formula, space group, case, method, remark, mean distance to the nearest neighbour [Å], distance between the film's outermost nuclei [Å], shortest distance between two atoms [Å]
intermetallic NiZnSn2(11-20) slab, "P-3m1, #164", 8.3 Å thick film, PBEsol, -, 2.531, 6.384, 2.492
EuGe2-type CaSi2(11-20) slab, -, 7.8 Å thick film, PBE, -, 2.649, 6.357, 2.326
Pb4SnTe5 (lead tin telluride), "R-3m, #166", "(11-20) slab, 4.5 Å thick film", r2SCAN, -, 3.016, 2.401, 2.943
MnNiO2 (manganese nickel oxide), "P4/mmm, #123", "(110) slab, 6.5 Å thick film", PBE, not the ground state, 2.097, 4.392, 2.056
TiTaAlC, P-3m1, "(11-20) surface, 6.2 Å film", PBE, -, 2.230, 4.618, 1.987
TiTaSi2 (titanium tantalum silicide), "P-6m2, #187", "(010) slab, 7.3 Å thick film", PBEsol, -, 2.585, 5.638, 2.548
FeB-type HfSi(001) slab, -, 10.4 Å thick film, PBEsol, -, 2.548, 9.456, 2.411
ZrSi2, Cmcm, "(001) surface, 9.2 Å film", PBE, -, 2.541, 7.609, 2.374